Calculated properties

[DFT-PBEsol] Zn2Ni3Fe3C2 (Fmmm): total magnetic moment per atom = 0.31 μ_B/atom
[DFT-r2SCAN] Fe5S4 (I4/m): total magnetic moment per atom = 1.89 μ_B/atom
[MGGAC] Er2BiN2 (I4/mmm): total magnetic moment per atom = 1.19 μ_B/atom
[DFT-r2SCAN] TiCuAg (I4mm): total magnetic moment per atom = 0.21 μ_B/atom
[DFT-PBEsol] Ti2Ta3N5 (P-6m2): total magnetic moment per atom = 0.08 μ_B/atom
[DFT (LDA)] Al3Co5FeSi3 (Imm2): total magnetic moment per atom = 0.19 μ_B/atom
[HSE06+D3(BJ)] VZrI6 (P-31m), under 4 GPa (remark: not the ground state): total magnetic moment per atom = 0.38 μ_B/atom
[r2SCAN-L] Ni2RhAl (P4/mmm): total magnetic moment per atom = 0.23 μ_B/atom
[DFT-HSE06] NiMnO2 (Cmmm), under 8 GPa: total magnetic moment per atom = 1.25 μ_B/atom
[DFT (LDA)] MnO (P63mc) (remark: not the ground state): total magnetic moment per atom = 2.45 μ_B/atom
[HLE17] Pb2Fe (P4_2/mnm) (remark: not the ground state): total magnetic moment per atom = 0.90 μ_B/atom
[DFT-r2SCAN] CrRbKH5 (Pmmm) (remark: not the ground state): total magnetic moment per atom = 0.38 μ_B/atom
[r2SCAN+rVV10] CoAgCuBr4 (I-4), ε_[110] = +3%, uniaxial: total magnetic moment per atom = 0.43 μ_B/atom
[DFT-r2SCAN] VCsI3 (P6_3/mmc) (remark: not the ground state): total magnetic moment per atom = 0.60 μ_B/atom
[PBEsol+SOC] DyMn2Si2 (I4/mmm): total magnetic moment per atom = 1.62 μ_B/atom [expt.: saturation moment per atom 1.31 μB (ThCr2Si2 type, powder, 4.2 K, at 20 kOe, Faraday method)]
[r2SCAN+rVV10] CrSe2 (P-3m1): total magnetic moment per atom = 0.77 μ_B/atom
[LDA+U] TiV2MoO6 (R3), +2.4% biaxial strain in the (11-20) plane: total magnetic moment per atom = 0.44 μ_B/atom
[LDA+U+SOC] GdSH (P63/mmc): total magnetic moment per atom = 2.32 μ_B/atom
[AM05] ZnPtRhMn (F-43m): total magnetic moment per atom = 1.05 μ_B/atom
[PBEsol+D3(BJ)] CuF3 (C2/m): total magnetic moment per atom = 0.00 μ_B/atom
[AM05] Cu3W (Pm-3m), constrained to the WRu3 lattice: total magnetic moment per atom = 0.27 μ_B/atom
[rev-vdW-DF2] Ir2FeTa (I-4m2) (remark: not the ground state): total magnetic moment per atom = 0.19 μ_B/atom
[r2SCAN+D3(BJ)] TaVTiS6 (P3m1): total magnetic moment per atom = 0.12 μ_B/atom
[DFT-HSE06] VPbO2 (R-3m), +2% uniaxial strain along [11-20], other dimensions held: total magnetic moment per atom = 0.48 μ_B/atom
[PBEsol+SOC] ZnFeMn2 (P4/mmm): total magnetic moment per atom = 1.49 μ_B/atom
[OFR2] NiCr4AgS8 (F-43m), constrained to the AgCr4NiSe8 lattice: total magnetic moment per atom = 0.90 μ_B/atom
[HISS] Fe2PtPd (P4/mmm), +0.8% biaxial strain in the (001) plane (remark: doubtful: it relaxed to a cell whose proportions differ from the given one's by over 8%): total magnetic moment per atom = 1.88 μ_B/atom
[DFT-r2SCAN] InCo (Pm-3m), constrained to the RhIn lattice: total magnetic moment per atom = 0.55 μ_B/atom
[PBEsol+SOC] PdCo2Mn (P4mm), under 3 GPa: total magnetic moment per atom = 1.84 μ_B/atom
[r2SCAN+rVV10] RuSc2PbO6 (R3), (0001) plane strained biaxially by +2%: total magnetic moment per atom = 0.20 μ_B/atom
[DFT-HSE06] Ag4Ru (R-3m): total magnetic moment per atom = 0.29 μ_B/atom
[HISS] Ni10PtFe (C2/m), -2.4% uniaxial deformation along [010], cell otherwise fixed: total magnetic moment per atom = 1.04 μ_B/atom